First-principles data

Within GGA-PBE, a (11-20) slab of cadmium zinc selenide CdZn4Se5 (#160) (6.2 Å thick) is found to have an average nearest-neighbor distance ⟨d_NN⟩ of 2.454 angstrom, a distance between the top and bottom atomic planes of the slab of 4.790 angstrom and a smallest interatomic separation of 2.412 angstrom.
Within GGA-PBEsol, a (010) slab of tungsten molybdenum silicide WMoSi4 (#65) (3.9 Å thick) is found to have a density of states within about 0.2 eV of the Fermi energy of 1.125 states/eV per atom.
The (001) surface of tetragonal BaO2 (I4/mmm) (6.8 Å film) was studied in r²SCAN, where its average nearest-neighbor distance ⟨d_NN⟩ equals 1.881 angstrom, its distance between the top and bottom atomic planes of the slab equals 4.919 angstrom and its smallest interatomic separation equals 1.502 angstrom.
A (100) slab of indium gallium phosphide In2Ga3P5 (#44) (4.0 Å thick) was studied in PBE+D3(BJ), where its VBM depth below vacuum equals 5.59 eV.
A (010) slab of indium gallium nitride InGa2N3 (#44) (5.0 Å thick) was studied in MACE-MPA-0 (machine-learned potential), where its surface energy γ equals 1.46 J/m2.
The (11-20) surface of wurtzite MgO (P63mc) (8.3 Å film) was studied in vdW-DF-C09, where its conduction band minimum below the vacuum level equals 2.28 eV. In the lab, MgO (Fm-3m) shows an electron affinity of 1.2 eV.
Bi substituting for Si (site 1 of 2) in Ta6Ni16Si7 (Fm-3m) (1 in 7) was studied in r²SCAN (remark: doubtful: it includes the strain energy of another functional's geometry), where its substitution energy E_sub equals 4.98 eV.
An O_{N} center (next to 6 Hf) in hafnium zirconium nitride Hf2Zr2N3 (#160) (1 out of 12) was studied in GGA-PBE (remark: doubtful: it includes the strain energy of another functional's geometry), where its substitution energy E_sub equals -1.15 eV.
A two-dimensional structure of rhombohedral BiI3 (#148) (4L) was studied in HSE06+D3(BJ), where its conduction band minimum below the vacuum level equals 3.84 eV.
Within PBE+D3(BJ), TiVS2Se2 (#156) is found to have a unit cell dimension a of 3.297 angstrom and a lattice constant c of 12.01 angstrom.
Within HSE06@PBE, MgZnSnGeN4 (#1) is found to have a computed VBM–CBM gap of 2.35 eV.
the indium gallium arsenide In4GaAs5 (#44) was studied in GGA-PBE, where its unit cell dimension a equals 4.315 angstrom, its length of lattice vector b equals 21.58 angstrom, its lattice constant c equals 6.099 angstrom, its theoretical density equals 5.285 g/cc, its average nearest-neighbor distance ⟨d_NN⟩ equals 2.605 angstrom and its smallest interatomic separation equals 2.501 angstrom.
As substituting for Se (next to 3 Mo) in TaMoSe4 (P-6m2) (1 in 16) was studied in PET-OMat-S (machine-learned potential) (remark: doubtful: it includes the strain energy of another functional's geometry), where its substitution energy E_sub equals 1.27 eV.
In substituting for Ge in WGeSi (I4mm) (1 in 9) was studied in r²SCAN, where its density of states within about 0.4 eV of the Fermi energy equals 0.185 states/eV per atom.
Within HSE06@PBE, a two-dimensional structure of In2Ga2Se3Te (#6) (1 ML) is found to have a computed smallest valence-to-conduction band gap at the same k-point of 1.814 eV.
Within GGA-PBE, W(110) surface (6.8 Å thick) is found to have a surface energy γ of 3.37 J/m2. Experimentally, W (Im-3m) has a mean surface energy of 2.8 J/m² (crystal-vapor).